| Compound | Symmetry | Case | Method | Remark | Substitution energy [eV] |
|---|---|---|---|---|---|
| Sc2Rh5CuB2 | P4/mbm | C incorporated on the B sublattice, 1-in-8 replacement | r²SCAN+D3(BJ)-ATM | - | 1.8 |
| AgAlSnSe4 | Imma | Si incorporated on the Al sublattice, 1-in-4 replacement | DFT (PBEsol) | - | 1.6 |
| Fe5Si3 | P63/mcm | Sb substituting for Fe (15-fold site), 1 in 20 | HSE06 hybrid DFT | - | 3.0 |
| galena (PbS) | Fm-3m | N substituting for S, 1 in 16 | TPSS | doubtful: it includes the strain energy of another functional's geometry | 3.7 |
| Ca2Zn7Al | P-4m2 | La incorporated on the Ca sublattice, 1-in-8 replacement | DFT (PBEsol) | - | -0.6 |
| ZrPd2O6 | P-31m | Ag incorporated on the Pd sublattice, 1-in-6 replacement | DFT (PBEsol) | - | 2.4 |
| Hg3Te2Cl2 | I2_13 | I incorporated on the Te sublattice, 1-in-8 replacement | r2SCAN meta-GGA | doubtful | 1.0 |
| KInGe2O6 | C2/c | Cl substituting for O (site 2 of 3), 1 in 24 | DFT-LDA | doubtful: it includes the strain energy of another functional's geometry | 3.0 |
| Zn2SiF8 | C2/m | Cl incorporated on the F sublattice (2-fold site), 1-in-24 replacement | r2SCAN meta-GGA | doubtful: it includes the strain energy of another functional's geometry | 3.2 |
| GeSi7 | P-4m2 | Bi substituting for Ge, 1 in 4 | HSE06 hybrid DFT | doubtful: it includes the strain energy of another functional's geometry | 1.8 |
| alpha-Y2NCl3 | - | O incorporated on the Cl sublattice (3-fold site), 1-in-12 replacement | r2SCAN meta-GGA | - | 1.0 |
| NbVO5 | Pnma | Ge incorporated on the O sublattice (site 3 of 4), 1-in-20 replacement | r2SCAN meta-GGA | - | 5.6 |